Compound & Symmetry & System & Method & Remark & Result \\
\hline
hexagonal zirconium (Zr) & No. 194 & substitutional W on the Zr site at a prismatic ⟨a⟩ edge dislocation, b = 1/3⟨11-20⟩, line direction [0001], slip plane (1-100), one defect per 10.2 Å of dislocation line & PBEsol & - & distance from W to its nearest atom (in the bulk) 3.07 Å; Löwdin charge of W (in the bulk) 0.14 e \\
subsurface interstitial O under the Cu(111) surface & - & the most weakly bound atom of an adsorbed layer of 9.9 O atoms/nm² (5 per cell), with the others left on the surface, most stable site up to 2.15 Å deep & rev-vdW-DF2 & the layer reconstructs the surface, and other reconstructions may be lower; a host atom moved far off its site; metastable, as a structure with a displaced host atom lies lower & vibrational frequency of O in the fixed host (lowest of three modes) 166 cm⁻¹; vibrational frequency of O in the fixed host (middle of three modes) 294 cm⁻¹; vibrational frequency of O in the fixed host (highest of three modes) 439 cm⁻¹ \\
amorphous Ga-Zn oxide (Ga:Zn = 2:1) & - & O atom (bonded to 1 Ga and 3 Zn; to 2 Ga and 3 Zn without the defect; 2.32 Å from the defect) at an O vacancy holding two H (charge +2; as one H on metal and a hydroxyl; the missing O was bonded to 2 Ga and 2 Zn; nearest metals Ga at 1.9 Å, Zn at 1.9 Å, Ga at 2.4 Å, Zn at 2.5 Å and Zn at 3.3 Å) & r2SCAN & not checked against measurements; a learned potential made the glass; without the cell's charged background, about 0.2 eV higher per unit of positive charge; with the core hole its sign may differ & initial-state O 1s binding-energy shift (relative to its element's mean in the defect-free film) 0.49 eV; initial-state O 1s binding-energy shift (relative to the same atom without the defect) 0.33 eV \\
transition state of the gas-phase protolysis NiCp(NO) + N2H4 → Ni(NH2NH)(NO) + CpH & - & on the singlet potential energy surface & ωB97X-D3(BJ) & spin-contaminated & magnitude of the imaginary frequency 622 cm-1; total Hirshfeld charge on the first reactant's atoms 0.07 e; magnitude of the net spin population on the first reactant's atoms 0.10 \\